1. Se2O5 (diselenium pentoxide) [P21/c]: r2SCAN+rVV10 energy of formation -0.57 eV per atom [experiment: formation enthalpy -97.6 kcal/mol (298 K)]